Calculated properties

The reaction Al-O-H* + Sn(NMe2)4 → Al-O-Sn(NMe2)3* + HNMe2 (next cycle's ligand exchange; following O-H* + AlMe3 → O-AlMe2* + CH4 and then O-AlMe2* + H2O → O-AlMe(OH)* + CH4 and then O-AlMe(OH)* + H2O → O-Al(OH)2* + CH4; the grafted Al is bonded to one O and one OH of the surface) on α-cristobalite SiO2(101) with 4.9 single silanols per nm² (1.63 nm² cell) was studied in r²SCAN+rVV10 (remark: the starting surface has a lower form), where its highest occupied level of the slab relative to the vacuum level after the reaction and removal of any gaseous product equals -5.47 eV, its E_LUMO of the reacted slab vs. vacuum (any gas-phase product removed) equals -2.06 eV and its change in outward dipole moment per cell from the pre-reaction to the post-reaction surface (any gaseous product removed) equals 0.81 e Å.